At the r2SCAN level, tetragonal HfPt$_{6}$Sb (P4/mmm, #123) shows a ρλ figure of merit along the worst transport axis of 53.6 ×10⁻¹⁶ Ω m².

At the r2SCAN+rVV10 level, monoclinic AuSn$_{3}$P (P2$_{1}$/m, #11) shows a ρλ figure of merit along the worst transport axis of 31.5 ×10⁻¹⁶ Ω m².

At the r2SCAN level, Y3RhPd2In3 (P-62m) shows a ρλ figure of merit along the worst transport axis of 18.4 ×10⁻¹⁶ Ω m².

At the r2SCAN level, V2NiGa (P4/mmm) shows a ρλ figure of merit along the worst transport axis of 12.4 ×10⁻¹⁶ Ω m².